According to r²SCAN, Ag3F4 in I4/mmm has a mean Bader charge (Ag) of 0.93 e and a mean Bader charge (F) of -0.70 e. At the r²SCAN level, Ba<sub>12</sub>Ir<sub>2</sub>Au<sub>5</sub> in C2/m shows a mean Bader charge (Ba) of 1.02 e, a mean Bader charge (Ir) of -1.90 e and a mean Bader charge (Au) of -1.68 e. According to r²SCAN+rVV10, La<sub>6</sub>CSe<sub>3</sub>S<sub>2</sub> in C2/m has a mean Bader charge (La) of 1.58 e, a mean Bader charge (C) of -2.15 e, a mean Bader charge (Se) of -1.42 e and a mean Bader charge (S) of -1.55 e. At the r²SCAN level, CaPtZn in Cmcm shows a mean Bader charge (Ca) of 1.37 e, a mean Bader charge (Pt) of -1.51 e and a mean Bader charge (Zn) of 0.14 e. According to r²SCAN, Y2Zn3Si in Pmm2 has a mean Bader charge (Y) of 1.68 e, a mean Bader charge (Zn) of -0.71 e and a mean Bader charge (Si) of -1.22 e. According to r²SCAN, La<sub>2</sub>FeSi<sub>3</sub> in Fmmm has a mean Bader charge (La) of 1.48 e, a mean Bader charge (Fe) of -0.35 e and a mean Bader charge (Si) of -0.87 e. According to r²SCAN, PrCr<sub>2</sub>B<sub>6</sub> in Immm has a mean Bader charge (Pr) of 1.54 e, a mean Bader charge (Cr) of 0.97 e and a mean Bader charge (B) of -0.58 e. At the r²SCAN+rVV10 level, C<sub>20</sub>H<sub>8</sub>Br<sub>2</sub>O<sub>2</sub> in P2<sub>1</sub>/c shows a mean Bader charge (C) of 0.09 e, a mean Bader charge (H) of 0.10 e, a mean Bader charge (O) of -1.17 e and a mean Bader charge (Br) of -0.08 e. According to r²SCAN, YPtSi in P-6m2 has a mean Bader charge (Y) of 1.86 e, a mean Bader charge (Pt) of -2.07 e and a mean Bader charge (Si) of 0.21 e. According to r²SCAN+rVV10, La<sub>6</sub>PtAs<sub>2</sub> in P-62m has a mean Bader charge (La) of 0.95 e, a mean Bader charge (Pt) of -2.14 e and a mean Bader charge (As) of -1.78 e. At the r²SCAN level, Mg2MoCo5B2 in P4/mbm shows a mean Bader charge (Mg) of 1.62 e, a mean Bader charge (Mo) of 0.30 e, a mean Bader charge (Co) of -0.50 e and a mean Bader charge (B) of -0.52 e. At the r²SCAN level, MnZn<sub>3</sub>Ga in C2/c shows a mean Bader charge (Mn) of 0.37 e, a mean Bader charge (Zn) of -0.05 e and a mean Bader charge (Ga) of -0.24 e. According to r²SCAN, BaMg<sub>3</sub>Zn<sub>2</sub> in P6/mmm has a mean Bader charge (Ba) of 1.10 e, a mean Bader charge (Mg) of 1.07 e and a mean Bader charge (Zn) of -2.15 e. At the r²SCAN+rVV10 level, NbPd<sub>2</sub>Se<sub>3</sub> in P2<sub>1</sub>/m shows a mean Bader charge (Pd) of -0.08 e, a mean Bader charge (Nb) of 1.60 e and a mean Bader charge (Se) of -0.48 e. According to r²SCAN, Sr5Ge2Sb in I4/mcm has a mean Bader charge (Sr) of 1.27 e, a mean Bader charge (Ge) of -1.92 e and a mean Bader charge (Sb) of -2.19 e. At the r²SCAN+rVV10 level, Tl<sub>2</sub>In<sub>2</sub>Se<sub>3</sub> in C2/m shows a mean Bader charge (Tl) of 0.57 e, a mean Bader charge (In) of 0.78 e and a mean Bader charge (Se) of -0.90 e. At the r²SCAN+U level, K<sub>2</sub>AuPuO<sub>6</sub> in I4/mmm shows a mean Bader charge (K) of 0.88 e, a mean Bader charge (Au) of 1.29 e, a mean Bader charge (Pu) of 2.76 e and a mean Bader charge (O) of -0.97 e. At the r²SCAN level, Cd2GeP4 in Pnma shows a mean Bader charge (Cd) of 0.66 e, a mean Bader charge (Ge) of 0.71 e and a mean Bader charge (P) of -0.51 e. According to r²SCAN, Ta<sub>5</sub>GaAlSn in Fmmm has a mean Bader charge (Ta) of 0.42 e, a mean Bader charge (Ga) of -0.96 e, a mean Bader charge (Al) of -0.17 e and a mean Bader charge (Sn) of -0.95 e. According to r²SCAN, Ca<sub>4</sub>In<sub>3</sub> in R-3m has a mean Bader charge (Ca) of 1.29 e and a mean Bader charge (In) of -1.72 e. According to r²SCAN, Y<sub>12</sub>Co<sub>6</sub>Te in Im-3 has a mean Bader charge (Co) of -1.91 e and a mean Bader charge (Te) of -1.72 e. According to r²SCAN+U, CoTe6O13 in P-1 has a mean Bader charge (Co) of 1.48 e, a mean Bader charge (Te) of 2.43 e and a mean Bader charge (O) of -1.23 e. At the r²SCAN level, AgZn<sub>2</sub>BO<sub>4</sub> in I-42m shows a mean Bader charge (Ag) of 0.59 e, a mean Bader charge (Zn) of 1.30 e, a mean Bader charge (B) of 2.42 e and a mean Bader charge (O) of -1.40 e. According to r²SCAN+rVV10, TlAgSbBr<sub>6</sub> in P-31c has a mean Bader charge (Tl) of 0.82 e, a mean Bader charge (Ag) of 0.58 e, a mean Bader charge (Sb) of 1.46 e and a mean Bader charge (Br) of -0.48 e.